Simulation summary

| Compound | Symmetry | System | Method | Remark | Adsorption height of H relative to the highest film atom [Å] | Shortest H–Ta adsorbate–substrate distance [Å] |
|---|---|---|---|---|---|---|
| tantalum phosphide | I41md | free-standing (001) slab, 0.57 nm thick,, 4 atomic layers, unlike faces with the top one Ta-terminated, with 9 H atoms/nm² adsorbed in an ordered layer on the top face | r²SCAN | the relaxation wasn't fully converged; magnetic here, unlike the bulk, perhaps spuriously | 1.19 | 2.04 |